Calculated properties

| formula | symmetry | functional | calculated band gap [eV] |
|---|---|---|---|
| HfNb3In2 | P1, #1 | PBEsol | 0.0 |